Calculated properties

Formula & Symmetry & Case & Functional & Remark & Minimum optical phonon frequency ω$_{min}$ at the Γ point (imaginary modes negative) [1/cm] \\
\hline
FeMn$_{4}$Ge$_{3}$ & P4/mmm & - & r²SCAN & doubtful & 44.51 \\
Sc6In3PN2 & C2/m & - & PBEsol & - & 82.04 \\
Sn$_{2}$CGe & P6$_{3}$mc & ε$_{biax}$ = -3.6% in the (10$\bar{1}$0) plane & HSEsol & - & 32.16 \\
Pb$_{4}$Cd$_{2}$S$_{3}$Se$_{3}$ & C2/m & uniaxial strain ∥ [010]: +1.5% & HSE06 & - & -48.01 \\